First-principles data

compound & symmetry & system & method & remark & magnetization M [μB per atom] & observed \\
\hline
PtCoNi$_{14}$ & No. 38 & - & optPBE-vdW & - & 0.64 & - \\
VTa2Se4 & C2/m & - & r2SCAN meta-GGA & - & 0.33 & - \\
BaGdO$_{6}$I & No. 149 & - & PBEsol+U & - & 0.78 & - \\
Co$_{3}$Fe$_{2}$Pt & No. 156 & - & DFT-LDA & - & 1.75 & - \\
CrSeS & No. 156 & - & SCAN & - & 0.74 & - \\
CuMoF$_{6}$ & No. 148 & - & AM05 & - & 0.12 & - \\
RbPrSe$_{2}$ & No. 166 & +0.8% (10-10) biaxial strain & HSE06 hybrid DFT & - & 0.50 & - \\
V$_{2}$SSe$_{3}$ & No. 31 & -1.5% (001) biaxial strain & r²SCAN+rVV10 & - & 0.36 & - \\
MnNi$_{5}$Al & No. 123 & - & HSE12 & not the ground state; doubtful: it relaxed to a cell whose proportions differ from the given one's by over 8% & 0.32 & - \\
L10 PtMn & - & +1% (100) biaxial strain & DFT (PBEsol) & - & 0.00 & - \\
LaCoZn$_{3}$ & No. 221 & under 15 GPa & r2SCAN meta-GGA & doubtful & 0.14 & - \\
LaMoO4 & I41/amd & - & r2SCAN meta-GGA & - & 0.17 & - \\
CrMnPt4Al2 & P4mm & - & HSE06 hybrid DFT & - & 0.00 & - \\
orthorhombic CuGeO$_{3}$ & - & sheared by +4.5% between the [001] and [100] axes & HSE06+D3(BJ) & - & 0.20 & - \\
TmMn2Ge2 & I4/mmm & +3% biaxial strain in the (110) plane & HSE06 hybrid DFT & - & 1.93 & - \\
C38-type MnAlGe & - & +1% axial strain along [100] at fixed cross-section & r2SCAN meta-GGA & - & 0.80 & unstrained MnAlGe (Cu2Sb type, P4/nmm): saturation moment per atom 0.567 μB \\